Computed values

| Crystal | Symmetry | Method | Wavelength (dip in reflectance) [nm] | Reflectance (dip in reflectance) [%] |
|---|---|---|---|---|
| tetragonal Ca2AuSn | P4/mmm | DFT (r2SCAN) | 400 | 40 |
| tetragonal La2CoAl4Ge2 | I4/mmm | DFT (r2SCAN) | 540 | 43 |
| tetragonal Ca2Pt4InGe3 | P-4m2 | DFT (r2SCAN) | 390 | 31 |
| rhombohedral Ba2Pt | R-3m | r2SCAN+rVV10 | 430 | 14 |
| cubic CuIn2 | Fm-3m | DFT (r2SCAN) | 730 | 53 |
| tetragonal Ti2MnAu | P4/mmm | DFT (r2SCAN) | 490 | 45 |
| hexagonal Zr3Nb2Ir3 | P63/mcm | DFT (r2SCAN) | 390 | 50 |